Simulation summary

crystal & space group & method & result & observed \\
\hline
monoclinic barium carbonate & - & r²SCAN & ρ$_{calc}$ 4.18 g/cc; energy above the convex hull of competing phases 15 meV atom⁻¹; atomisation energy per atom 6.07 eV/atom & BaCO3 (witherite, Pnma): density = 4.308 g/cm³ (299 K, X-ray cell volume) \\
rhombohedral Ag$_4$SrSb$_2$ & R$\bar{3}$m & vdW-DF-cx & total magnetic moment per atom 0.00 μB per atom & - \\
hexagonal Br2 H2 Th1 & P6$_3$mc, No. 186 & HSE & calculated direct band gap 3.68 eV & - \\
Ni6SnTe2 & I4mm & r²SCAN & ρ$_{calc}$ 8.86 g/cc; energy above the convex hull of competing phases 38 meV atom⁻¹; atomisation energy per atom 4.11 eV/atom; N(E$_F$) 0.56 per eV per atom & - \\
orthorhombic Na$_2$KPS$_4$ & Pmn2$_1$ & r²SCAN+rVV10 & E$_{form}$ -1.07 eV/atom & - \\
TlCoO2 & P21/m & r²SCAN with spin-orbit coupling & valence-band-edge spin splitting calculated with r²SCAN 0.000 meV; Rashba parameter at the VBM (r2SCAN) 0.00 eV Å; CBM spin splitting (r2SCAN) 0.000 meV; Rashba parameter at the conduction band minimum (r2SCAN) 0.00 eV Å; ΔE$_{valley}$ (VBM, r2SCAN) 0.000 meV & - \\
monoclinic NaICl$_4$ (sodium tetrachloroiodate) & C2/m & r²SCAN & E$_{form}$ -0.86 eV/atom & - \\
zinc-blende MnSe & F-43m & r²SCAN+rVV10 & electron DOS mass 1.17 m₀; minimum directional electron effective mass 1.21 m₀; maximum directional electron effective mass 1.21 m₀; vertical energy gap from the conduction band edge to the next band up 0.62 eV; m*$_{DOS}$,h 9.03 m₀; hole effective mass in the lightest direction 4.14 m₀ & - \\
Y2ScOsC4 & Immm & r²SCAN & ρ$_{calc}$ 7.27 g/cc; atomisation energy per atom 6.77 eV/atom; N(E$_F$) 0.321 per eV per atom & - \\
CaTe3 & Im-3m & r²SCAN, for the best-conducting or the mean polarisation & E$_{pl}$ of the lowest plasmon mode (best-conducting or average polarization) 3.15 eV & - \\
cubic ZrK$_4$Se$_4$ & P$\bar{4}$3m & r²SCAN with independent particles and HSE06's gap, at 589 nm & double refraction at 589 nm (if that is longer than the direct-gap wavelength) 0.000; refractive index n at 589 nm (below the direct band gap) 2.13 & - \\
PbGe2Br3Cl3 & P1 & optB86b-vdW & ρ$_{calc}$ 4.40 g/cc & - \\